[r2SCAN+rVV10, against HSE06's band edges] AlS (R3m), interstitial N: defect's donor level, below the conduction-band bottom = 1.32 eV, defect's acceptor level, above the valence-band top = 1.24 eV, defect's deepest level, from the nearer band edge = 0.97 eV
[a hydrogen-like model (on r2SCAN+rVV10's band mass)] ordered Hg0.75Zn0.25S (P-43m, cubic), Li_i (remark: a hydrogen-like estimate): defect's donor level, below the conduction-band bottom = 0.00 eV, defect's deepest level, from the nearer band edge = 0.00 eV